First-principles data

| Compound | Symmetry | Theory | Result |
|---|---|---|---|
| indium oxybromide (InOBr) | Pmmn | r2SCAN+rVV10 and r2SCAN | vibrational frequency with the highest IR intensity 484 cm-1; intensity of the strongest IR band 511 km/mol; total IR intensity 1210 km/mol; highest infrared-active longitudinal optical mode frequency 592 cm-1 |
| half-Heusler RuNbSb | - | DFT-r2SCAN | highest phonon frequency ω_max 297 cm-1; maximum ω_LO(Γ) 297 cm-1; phonon band centre 182 cm-1; Debye temperature from the first moment of the phonon density of states 349 K; maximum phonon gap 0 cm-1; vibrational energy at 0 K 33.8 meV/atom |